Calculated properties

monoclinic NbWV2O8 [P2/m, #10], uniaxial strain ∥ [100]: +1.5% by PBE -> lattice parameter a 4.819 Å, unit cell dimension b 2.927 Å, c 9.409 Å, mass per unit volume 6.341 g/cm^3, mean distance to the closest neighbouring atom 1.973 Å, shortest O nearest-neighbour distance 1.936 Å